We ran r2SCAN meta-GGA on Mo4Pd5Pt3 [C2] and found that its energy of formation is -0.22 eV/atom.